Simulation summary

* arsenopyrite (iron arsenic sulfide), (100) plane strained biaxially by -1.5%: LDA (remark: doubtful) hole mass (harmonic mean over directions) 0.890 m_e, energy relative to the unstrained cell 9.214 meV/atom, mean in-plane stress, positive in tension -7.336 GPa
* ZrSi2O6 (C222, no. 21), (001) plane strained biaxially by +4.5%: PBE (remark: doubtful) hole mass (harmonic mean over directions) 2.232 m_e, energy relative to the unstrained cell 21.03 meV/atom
* sodium bismuth sulfide (R-3m, no. 166), (0001) plane strained biaxially by +1.6%: PW91 hole mass (harmonic mean over directions) 0.811 m_e
* ferroelectric LiNbO3 (R3c), -2% uniaxial strain along [11-20]: PBEsol hole mass (harmonic mean over directions) 1.808 m_e, energy relative to the unstrained cell 2.335 meV/atom, uniaxial stress, positive in tension -3.442 GPa
* LiSbO2 (P3m1, no. 156), under 4 GPa pressure: r2SCAN+rVV10 hole mass (harmonic mean over directions) 0.750 m_e
* LiCaHfNbO6 (F-43m): PBEsol (remark: doubtful) hole mass (harmonic mean over directions) 1.456 m_e
* CdMgGe2O4 (P4mm, no. 99): r2SCAN+rVV10 (remark: doubtful) hole mass (harmonic mean over directions) 1.608 m_e
* Sn2TiSiO8 (Cmm2, no. 35): r²SCAN hole mass (harmonic mean over directions) 1.624 m_e